- tetragonal (P42/nmc) Hf$_{0.5}$Zr$_{0.5}$O$_2$ doped with 6.25 at.% Ge (cation basis), +2% biaxial strain relative to the polar phase's (001) plane, lowest-energy orientation for this phase, one Hf$_{15}$Zr$_{15}$Ge$_2$O$_{64}$ SQS cell: r²SCAN+rVV10 (remark: the tetragonal cell is distorted, and is tetragonal only on average) effective coordination number around Ge 4.0, mean bond distance of Ge to its bonded neighbours 1.790 Å, effective coordination number around Hf 6.1, mean bond distance of Hf to its bonded neighbours 2.117 Å, effective coordination number around Zr 6.3, mean bond distance of Zr to its bonded neighbours 2.137 Å
- Hf$_{0.5}$Zr$_{0.5}$O$_2$:Al,Ge (P21/c monoclinic), Al on 12.5% and Ge on 6.25% of cation sites, compensating vacancies on 3.12% of O sites, cell and ions relaxed to zero stress, single Hf$_{13}$Zr$_{13}$Al$_4$Ge$_2$O$_{62}$ SQS cell: r²SCAN+rVV10 effective coordination number around Ge 5.1, mean bond distance of Ge to its bonded neighbours 1.872 Å, effective coordination number around O 3.0, mean bond distance of O to its bonded neighbours 2.057 Å
- polar orthorhombic (Pca21) ZrO2 with Ge on 6.25% of the cation sites, with the dopants filling adjacent cation planes in turn, normal to the polar phase's c axis, stress-free, Zr30Ge2O64 cell: r²SCAN+rVV10 effective coordination number around Ge 4.7, mean bond distance of Ge to its bonded neighbours 1.867 Å, effective coordination number around Zr 6.5, mean bond distance of Zr to its bonded neighbours 2.135 Å, effective coordination number around O 3.1, mean bond distance of O to its bonded neighbours 2.110 Å
- non-polar orthorhombic Hf$_{0.5}$Zr$_{0.5}$O$_2$ (space group Pbcn) doped with 18.8 cat.% Ge, cell and ions relaxed to zero stress, single Hf$_{13}$Zr$_{13}$Ge$_6$O$_{64}$ SQS cell: r²SCAN+rVV10 effective coordination number around Ge 5.4, mean bond distance of Ge to its bonded neighbours 1.900 Å, effective coordination number around Hf 5.8, mean bond distance of Hf to its bonded neighbours 2.080 Å, effective coordination number around Zr 6.1, mean bond distance of Zr to its bonded neighbours 2.117 Å
- tetragonal (P42/nmc) Hf$_{0.5}$Zr$_{0.5}$O$_2$ doped with 3.12 at.% Ge (cation basis), cell and ions relaxed to zero stress, single Zr$_{16}$Hf$_{15}$GeO$_{64}$ SQS cell: r²SCAN+rVV10 effective coordination number around Ge 4.0, mean bond distance of Ge to its bonded neighbours 1.792 Å, effective coordination number around Hf 6.5, mean bond distance of Hf to its bonded neighbours 2.134 Å, effective coordination number around Zr 6.7, mean bond distance of Zr to its bonded neighbours 2.151 Å